Calculated properties

When the P63/mmc AuSn(10-10)/P42/mnm MnO2(100) interface is calculated with r2SCAN+rVV10 with HSE06 band edges (remark: this method failed a lab check: a barrier's change between two metals on one substrate), the electron barrier is 0.316 eV and the hole barrier is 1.46 eV.